{"formula": "product complex of the gas-phase ligand exchange Nb(N(CH3)2)5 + BH3 → NbH(N(CH3)2)4 + BH2N(CH3)2", "case": "total electron spin 0", "xc": "ωB97X-D3(BJ)", "scissile Nb–N bond distance [Å]": 2.33, "Mayer bond order for the niobium–nitrogen bond that undergoes cleavage in the reaction": 0.39, "scissile B–H bond distance [Å]": 2.49, "Mayer bond order for the boron–hydrogen bond that undergoes cleavage in the reaction": 0.00, "separation of the niobium and hydrogen atoms between which the reaction forms a bond [Å]": 1.71, "Mayer bond order of the Nb–H bond formed in the reaction": 0.87}
{"formula": "gas-phase protolysis Nb(N(CH3)2)5 + HCl → Nb(N(CH3)2)4Cl + HN(CH3)2", "xc": "ωB97X-D3(BJ)", "R_Nb–N (reacting bond in reactant 1) [Å]": 2.03, "MBO of the reacting Nb–N bond in reactant 1": 0.93, "first reactant's Hirshfeld charge on niobium [e]": 0.85, "length of the reacting H–Cl bond in the second reactant [Å]": 1.28, "MBO(H–Cl) for the reacting bond in the second reactant": 0.99}